Simulation summary

polar Pca2₁ HfO2 with cation-site fractions of 6.25% Y and 6.25% Ta (coherently strained (001) film, 0% biaxial, disorder represented by one Hf28Y2Ta2O64 quasirandom cell, single ferroelectric domain, 1-axis long, 3-axis parallel to the fluorite-referenced polarization) was studied in DFT-r2SCAN (remark: not checked against measurements), where its e33 equals -1.31 C/m², its e31 equals -1.93 C/m², its e32 equals -1.47 C/m², its e15 equals -0.29 C/m² and its e24 equals 0.66 C/m².